At the r²SCAN level, monoclinic ordered Sn0.6Ge0.4 [Cm, monoclinic] shows a mean atomic volume of 24.1 Å³/atom. At the r²SCAN level, orthorhombic CPb2Si11 [Imm2, orthorhombic] shows a mean atomic volume of 20.7 Å³/atom.